Simulation summary

TlNaTiF6 (F-43m) / PET-MAD-S 1.6 (machine-learned potential) / formation enthalpy: -3.25 eV per atom